Calculated properties

Calculations on TaRhSn [F-43m] with DFT-r2SCAN yield an electron density of states mass of 0.73 m_e, an effective density of conduction states at 300 K of 1.6e+19 per cm³, a distance to the next conduction band of 0.22 eV, a hole mass of 1.1 m_e, a hole density of states mass of 3.3 m_e and an effective density of valence states at 300 K of 1.5e+20 per cm³.

With r2SCAN+U+rVV10, we obtain for Cs<sub>2</sub>InTiCl<sub>6</sub> [Immm] an electron density of states mass of 7.4 m_e, an effective density of conduction states at 300 K of 5.1e+20 per cm³, a distance to the next conduction band of its spin of 0.04 eV, a hole mass of 1.7 m_e, a hole density of states mass of 2.1 m_e and an effective density of valence states at 300 K of 7.8e+19 per cm³.